Computed values

According to PBEsol, Ag2CaGeSi(1 0 0) surface (I4mm) (4.3 Å thick film) has a calculated bandgap energy of 0.00 eV.

According to optB86b-vdW+U, RuCoEuSi2 (I-4m2) has a calculated bandgap energy of 0.00 eV.

At the GW (G0W0@r2SCAN) level, ordered BeZnTe1.5S0.5 (Cm) shows a calculated bandgap energy of 2.18 eV.

At the HSE06 level, AlRhRuTi(1 1 0) surface (F-43m) (4.3 Å thick film) shows a calculated bandgap energy of 0.00 eV.

According to HISS, ordered Mg2RhSn0.5Ge0.5 (P-6m2) has a calculated bandgap energy of 0.00 eV.

At the AM05 level, GaCrTa6 (Pm-3) shows a calculated bandgap energy of 0.00 eV.

According to PBEsol, PdPtZr6(1 0 0) surface (I4/mmm) (11.7 Å thick film) has a calculated bandgap energy of 0.00 eV.

According to r2SCAN, AgPdYMg (F-43m) has a calculated bandgap energy of 0.00 eV.

According to HSE06, the (001) surface of YbAu3 (Pmmn) (15.6 Å film) has a calculated bandgap energy of 0.00 eV.

According to r2SCAN, Zn4PtY5(1 0 1) surface (P4/mmm) (10.4 Å thick film) has a calculated bandgap energy of 0.00 eV.

At the HISS level, Ag3Pd(0001) surface (P6_3/mmc) (11.6 Å thick film) shows a calculated bandgap energy of 0.00 eV.

According to MS1, the (010) surface of Sr3Pd2As3 (Cmcm) (11.2 Å film) has a calculated bandgap energy of 0.00 eV.